Calculated properties

| Crystal | Symmetry | System | Method | Result |
|---|---|---|---|---|
| Ba2AuSb | Fm-3m | - | WC | calculated smallest direct gap 0.893 eV |
| HfSe2 | R-3m | -1.5% biaxial strain in the (0001) plane | SCAN+rVV10 | volume 25.1 Å³/atom |
| rhombohedral Cd2YPO6 | R-3, rhombohedral | - | PBEsol | bulk modulus 187 GPa |
| monoclinic Cu2ZnIn2Se5 | Cm, monoclinic | - | r²SCAN+D3(BJ)-ATM | volume 23.9 Å³/atom |